First-principles data

clean monoclinic ZrO2(-111) surface, C atom (bonded to 4 F) of intact adsorbed CF4, coverage 0.75 per nm²; r²SCAN on r²SCAN+rVV10 geometries; Bader charge of C (ground state) 2.62 e
an extra C atom in amorphous Ta50Si20N30, in one cell, at the highest saddle of the easiest endless path, with nearby atoms Si 1.91, Ta 2.11, Ta 2.15, Ta 2.33, Ta 2.53 Å away; DFT-r2SCAN (remark: a learned potential made the glass); Bader charge of C -1.75 e; rough partial volume of C 4.0 Å³; largest displacement of a host atom (one of N) 0.17 Å
hydroxylated (-111) surface of monoclinic HfO2 (2.3 terminal OH/nm², 2.3 bridging OH/nm², 2.3 H2O/nm²), C atom (bonded to 3 H and N; one of 4 alike) of intact adsorbed Hf(NEtMe)4, coverage 0.76 per nm²; r²SCAN on r²SCAN+rVV10 geometries (remark: at best metastable, as a reacted form is lower; a bond of the surface opens); Bader charge of C (ground state) 0.38 e; Bader charge of C (with the core hole, counting its charge) -0.77 e; adsorbate's gain of Bader electrons with the core hole (which overstates the charge transfer) 0.09; range of the initial-state C 1s shifts over the like atoms (highest less lowest) 0.44 eV
β-Si3N4(0001) with 6.0 NH2 and 6.0 NH per nm², C atom (in a molecule with no bond to the surface; bonded to 2 H, O and C; one of 3 alike) of intact adsorbed (3-aminopropyl)triethoxysilane, coverage 0.67 per nm²; r²SCAN on r²SCAN+rVV10 geometries; Bader charge of C (ground state) 0.53 e; Bader charge of C (with the core hole, counting its charge) -0.56 e; adsorbate's gain of Bader electrons with the core hole (which overstates the charge transfer) 0.06; range of the initial-state C 1s shifts over the like atoms (highest less lowest) 0.16 eV
2×1-reconstructed Si(100) slab with both atoms of every dimer singly F-terminated, C atom (in C4F5; bonded to 2 F and C; C-F 1.31 Å, C-C 1.33 Å) of reacted hexafluorobutadiene (split into C4F5 (on Si) and F (on Si)), coverage 0.85 per nm²; r²SCAN on r²SCAN+rVV10 geometries (remark: other products may be lower); Bader charge of C (ground state) 1.20 e; Bader charge of C (with the core hole, counting its charge) 0.28 e; adsorbate's gain of Bader electrons with the core hole (which overstates the charge transfer) 0.18
SiO2(10-10) (α-quartz) hydroxylated with 7.6 vicinal silanols per nm², C atom (bonded to 3 H and Al; C-Al 1.98 Å; one of 2 alike) of intact adsorbed AlMe3, coverage 0.76 per nm²; r²SCAN on r²SCAN+rVV10 geometries; Bader charge of C (ground state) -0.62 e; Bader charge of C (with the core hole, counting its charge) -1.34 e; adsorbate's gain of Bader electrons with the core hole (which overstates the charge transfer) 0.07
h-BN, O-for-N substitution paired with a C-for-N substitution, at the measured lattice, charge 0, atom: C with 3 B at 1.43 to 1.48 Å, part of the defect; DFT-r2SCAN; Bader charge of C (ground state) -2.50 e
β-Ga2O3 (010) surface without adsorbates, C atom (in C2H6N; bonded to 3 H and N; one of 2 alike) of the adsorbed product of the step Hf(NMe2)4 → Hf(NMe2)3* + NMe2*, coverage 0.73 per nm²; r²SCAN on r²SCAN+rVV10 geometries (remark: the surface is metastable, as it has a lower form; the product may have lower forms); Bader charge of C (ground state) 0.27 e; Bader charge of C (with the core hole, counting its charge) -0.80 e; adsorbate's gain of Bader electrons with the core hole (which overstates the charge transfer) 0.19; range of the initial-state C 1s shifts over the like atoms (highest less lowest) 0.10 eV